* IrWO5 (Amm2), neutral O vacancy (next to 2 Ir and 1 W), 28-atom cell, from the pure elements: r2SCAN (remark: doubtful) E_form 2.64 eV
* monoclinic SnNbVS6 (Cm), 2D slab, 1-layer: PBE+D3(BJ) mean nearest-neighbor separation 2.428 Å, height difference Δz between the highest and lowest atoms 3.045 Å, a 3.411 Å, b-axis length 18.20 Å
* rhombohedral Sn2STe(11-20) surface (R-3m), film thickness 6.4 Å: HSE06 (remark: doubtful: the step to a band edge, which was taken from another method's bands, may not hold here) calculated band gap E_g 0.00 eV
* Hf2CSn MAX phase (P63/mmc), neutral carbon vacancy defect (VC), supercell of 32 atoms: PBE (remark: doubtful) average DOS within approximately ±0.4 eV of the Fermi level 0.391 states/eV per atom
* trigonal Hf3SSe5 (P3m1), neutral hafnium vacancy defect (VHf) (site 3 of 3), supercell size: 63 atoms, reference: pure elements: r²SCAN+rVV10 (remark: doubtful: it includes the strain energy of another functional's geometry) E_form 7.80 eV
* orthorhombic Ni2CuAl(110) surface (Pmm2), film thickness 4.2 Å: r2SCAN (remark: doubtful: it includes the strain energy of another functional's geometry) specific surface energy 1.63 J m⁻²
* trigonal Pb3Si2C3 (P3m1), 2D slab, 1-layer: r2SCAN (remark: doubtful: it includes the strain energy of another functional's geometry) formation energy from the elements 0.53 eV/atom
* tetragonal NaLiAsPN4(100) surface (I-4), film thickness 7.4 Å: revPBE (remark: doubtful: it includes the strain energy of another functional's geometry) specific surface energy 1.56 J m⁻²
* zinc-blende SnC (F-43m), (110) surface, 7.2 Å film, hydrogen-capped: LDA electron affinity χ 2.62 eV
* Al2MgO4 spinel: PBE+D3 calculated band gap E_g 5.10 eV
* orthorhombic CdSb(001) surface (Pbca), film thickness 4.3 Å: revPBE electron affinity χ 3.29 eV
* orthorhombic PdSeS(010) surface (Pca21), film thickness 17.1 Å: optB88-vdW work function φ 5.25 eV